## TiZrLa2SiGe [P222], 2/2 SL
MACE-MPA-0 (machine-learned potential) results
bulk modulus: 56 GPa

## BaSrRuNbO6 [F-43m], 1 + 1 superlattice
GGA-PBEsol results
density of states within about 0.4 eV of the Fermi level: 0.333 states/eV per atom
spin polarisation near the Fermi level: -38.99 %
largest spin moment on one atom: 0.730 μB

## Al6RuFeLa2 [P4/mmm], 1/1 SL
N12 results
density of states within about 0.4 eV of the Fermi level: 0.480 states/eV per atom

## ZrSnS2Te2 [Cm]
rVV10 results
volume: 28.8 Å³ per atom